First-principles data

According to r2SCAN meta-GGA, the (10-11) surface plane of Ni2AuSn4 in R-3m (7.2 Å film) has a density of states within about 0.2 eV of the Fermi energy of 0.402 states/eV per atom.

At the DFT-LDA level, CuAl4 in R-3m shows a density of states within about 0.2 eV of the Fermi energy of 0.380 states/eV per atom.

According to DFT (PBEsol), the (100) surface plane of MgAg2Cu in I4/mmm (10.0 Å film) has a density of states within about 0.2 eV of the Fermi energy of 0.355 states/eV per atom.

At the rev-vdW-DF2 level, a (010) film of BaSr2Ga2Si2 (about 12 Å thick (on the ordered crystal's own axes), with Ca for the outermost Ba) shows a density of states within about 0.2 eV of the Fermi energy of 0.517 states/eV per atom.

According to HSE06 hybrid DFT, Pt4Pd3Sb in I4/mmm has a density of states within about 0.2 eV of the Fermi energy of 0.737 states/eV per atom.

According to HSEsol, the (010) surface plane of CaY3Bi4 in P2/c (8.8 Å film) has a density of states within about 0.2 eV of the Fermi energy of 0.315 states/eV per atom.

According to HSE12s, the (010) surface plane of Fe5Sn in C2/m (8.2 Å film) has a density of states within about 0.2 eV of the Fermi energy of 0.290 states/eV per atom, a spin polarization near the Fermi level of -21.13 % and a highest spin moment of any atom of 3.368 μB.

According to DFT (PBEsol), the (100) surface of Hf2CrSi2 in P4/mbm (9.6 Å film) has a density of states within about 0.2 eV of the Fermi energy of 0.617 states/eV per atom, a spin polarization near the Fermi level of -26.56 % and a highest spin moment of any atom of 2.131 μB.

According to HISS, SrMg4Ga2 in Cmmm has a density of states within about 0.2 eV of the Fermi energy of 0.347 states/eV per atom.

At the r2SCAN+rVV10 level, VSn2Se6 in R-3 (remark: doubtful: the cells may differ in a second way, such as a distortion that only some of them made, so their differences needn't come from the stated change) shows a density of states within about 0.2 eV of the Fermi energy of 0.434 states/eV per atom.

At the DFT (PBEsol) level, a (001) film of Fe5Co6Al (about 12 Å thick ({110} on the underlying cubic axes), with Cu for the outermost Co) shows a density of states within about 0.2 eV of the Fermi energy of 0.837 states/eV per atom, a spin polarization near the Fermi level of -58.25 % and a highest spin moment of any atom of 2.747 μB.

At the DFT (PBEsol) level, La3Zn2Ga in Cmmm shows a density of states within about 0.2 eV of the Fermi energy of 1.075 states/eV per atom, an isotropic shear modulus μ (Hill approximation) of 24.53 GPa, a Hill-averaged Young's modulus of 63.84 GPa, a Poisson's ratio (Hill) of 0.301, a longitudinal wave velocity of the polycrystalline aggregate of 3.570 km s⁻¹ and a shear sound speed (polycrystalline) of 1.905 km s⁻¹.

According to DFT (PBEsol), the (110) surface plane of Nb2Ni2GeSi in Pmc2_1 (9.8 Å film) has a density of states within about 0.2 eV of the Fermi energy of 0.772 states/eV per atom.

At the DFT (PBEsol) level, the (110) surface plane of ZrAu2Ga in Fm-3m (7.0 Å film) (remark: doubtful) shows a density of states within about 0.2 eV of the Fermi energy of 0.709 states/eV per atom.

At the DFT-LDA level, the (001) surface of ScGe3 in Cmcm (9.5 Å film) shows a density of states within about 0.2 eV of the Fermi energy of 0.494 states/eV per atom.

At the DFT (PBEsol) level, the (100) surface plane of CoAgAl2 in I-4m2 (7.3 Å film) shows a density of states within about 0.2 eV of the Fermi energy of 0.624 states/eV per atom.